First-principles data

r²SCAN+rVV10 gives monoclinic potassium thallium yttrium chloride (K2TlYCl6) [P21/c] a main component Vzz of the EFG tensor at Y of 1.08 ×10²¹ V/m² and an EFG asymmetry parameter η at the Y site of 0.78.
DFT (r2SCAN) gives WMnAl2 [P4mm] a main component Vzz of the EFG tensor at W of 11.6 ×10²¹ V/m², an EFG asymmetry parameter η at the W site of 0.00, a main component Vzz of the EFG tensor at Mn of -2.49 ×10²¹ V/m², an EFG asymmetry parameter η at the Mn site of 0.00, a Mn NQCC (absolute value) of 19.9 MHz and a highest pure quadrupole resonance frequency of manganese of 5.97 MHz.
DFT (r2SCAN) predicts that monoclinic intermetallic Sr3Co2Ga3 [C2/m] has a main component Vzz of the EFG tensor at Co of -0.99 ×10²¹ V/m², an EFG asymmetry parameter η at the Co site of 0.31, a Co NQCC (absolute value) of 10.1 MHz and a highest pure quadrupole resonance frequency of cobalt of 2.13 MHz.
DFT (r2SCAN) predicts that orthorhombic scandium hafnium cobalt silicide (ScHf2Co4Si4) [Immm] has a main component Vzz of the EFG tensor at Sc of -1.19 ×10²¹ V/m², an EFG asymmetry parameter η at the Sc site of 0.68, a Sc NQCC (absolute value) of 6.35 MHz, a highest pure quadrupole resonance frequency of scandium of 1.29 MHz, a main component Vzz of the EFG tensor at Hf of -9.00 ×10²¹ V/m² and an EFG asymmetry parameter η at the Hf site of 0.95.
DFT (r2SCAN) predicts that monoclinic actinium silver fluoride (AcAg2F6) [C2/m] has a main component Vzz of the EFG tensor at Ag of 4.46 ×10²¹ V/m², an EFG asymmetry parameter η at the Ag site of 0.31, a main component Vzz of the EFG tensor at Ac of -9.98 ×10²¹ V/m² and an EFG asymmetry parameter η at the Ac site of 0.16.
r²SCAN+rVV10 predicts that monoclinic C8H7CuF3N4O4S [Cc] has a main component Vzz of the EFG tensor at Cu of 12.9 ×10²¹ V/m², an EFG asymmetry parameter η at the Cu site of 0.75, a Cu NQCC (absolute value) of 68.6 MHz, a highest pure quadrupole resonance frequency of copper of 37.4 MHz, a main component Vzz of the EFG tensor at S of 1.98 ×10²¹ V/m² and an EFG asymmetry parameter η at the S site of 0.55.
DFT (r2SCAN) predicts that Ag7Se2S2 [Cm] has a main component Vzz of the EFG tensor at S of 3.31 ×10²¹ V/m², an EFG asymmetry parameter η at the S site of 0.82, a S NQCC (absolute value) of 5.55 MHz and a highest pure quadrupole resonance frequency of sulfur of 3.07 MHz.
DFT (r2SCAN) predicts that In2Sn7 [P-31m] has a main component Vzz of the EFG tensor at In of 0.83 ×10²¹ V/m², an EFG asymmetry parameter η at the In site of 0.00, an In NQCC (absolute value) of 15.5 MHz and a highest pure quadrupole resonance frequency of indium of 2.58 MHz.
DFT (r2SCAN) predicts that LaTa3O9 [C2/m] has a main component Vzz of the EFG tensor at La of 2.75 ×10²¹ V/m², an EFG asymmetry parameter η at the La site of 0.63, a La NQCC (absolute value) of 13.7 MHz and a highest pure quadrupole resonance frequency of lanthanum of 2.81 MHz.
DFT (r2SCAN) predicts that ThPd6Pb [P4/mmm] has a main component Vzz of the EFG tensor at Th of 5.25 ×10²¹ V/m², an EFG asymmetry parameter η at the Th site of 0.00, a Th NQCC (absolute value) of 395 MHz and a highest pure quadrupole resonance frequency of thorium of 118 MHz.
r²SCAN+rVV10 predicts that orthorhombic Ba2SeF2 [Fddd] has a main component Vzz of the EFG tensor at F of -1.20 ×10²¹ V/m² and an EFG asymmetry parameter η at the F site of 0.97.
DFT (r2SCAN) gives orthorhombic intermetallic Sc6In5Sn [Immm] a main component Vzz of the EFG tensor at Sn of -15.9 ×10²¹ V/m² and an EFG asymmetry parameter η at the Sn site of 0.04.
DFT (r2SCAN) gives tetragonal calcium platinum gallium germanide (CaPt2GaGe) [P4/nmm] a main component Vzz of the EFG tensor at Ca of 1.13 ×10²¹ V/m², an EFG asymmetry parameter η at the Ca site of 0.00, a Ca NQCC (absolute value) of 1.12 MHz, a highest pure quadrupole resonance frequency of calcium of 0.239 MHz, a main component Vzz of the EFG tensor at Ga of -3.25 ×10²¹ V/m² and an EFG asymmetry parameter η at the Ga site of 0.00.
DFT (r2SCAN) predicts that tetragonal intermetallic TaV5Mo2 [I4/mmm] has a main component Vzz of the EFG tensor at Ta of 1.53 ×10²¹ V/m², an EFG asymmetry parameter η at the Ta site of 0.00, a Ta NQCC (absolute value) of 117 MHz, a highest pure quadrupole resonance frequency of tantalum of 25.2 MHz, a main component Vzz of the EFG tensor at Mo of 1.27 ×10²¹ V/m² and an EFG asymmetry parameter η at the Mo site of 0.93.
r²SCAN+rVV10 predicts that rhombohedral potassium yttrium manganese telluride (K4Y3MnTe8) [R-3m] has a main component Vzz of the EFG tensor at Y of 1.05 ×10²¹ V/m², an EFG asymmetry parameter η at the Y site of 0.97, a main component Vzz of the EFG tensor at Mn of -0.12 ×10²¹ V/m², an EFG asymmetry parameter η at the Mn site of 0.00, a Mn NQCC (absolute value) of 0.970 MHz and a highest pure quadrupole resonance frequency of manganese of 0.291 MHz.
r²SCAN+rVV10 predicts that tetragonal CdBaSbH [P4/nmm] has a main component Vzz of the EFG tensor at Sb of 3.22 ×10²¹ V/m², an EFG asymmetry parameter η at the Sb site of 0.00, a Sb NQCC (absolute value) of 42.3 MHz, a highest pure quadrupole resonance frequency of antimony of 12.7 MHz, a main component Vzz of the EFG tensor at H of -0.08 ×10²¹ V/m² and an EFG asymmetry parameter η at the H site of 0.00.